Computed values

formula & case & method & remark & Em into a neighbouring V_Nb [eV] & activation energy of the vacancy hop relative to that of Nb itself (difference in barriers minus vacancy binding) [eV] \\
\hline
Nb-site Mo in amorphous NbN & mean over sites & PBEsol on r2SCAN geometries & not checked against measurements; a learned potential made the glass; the electronic state varies in some hops; sites were chosen for an easy hop of the host's atom & 1.49 & 0.08 \\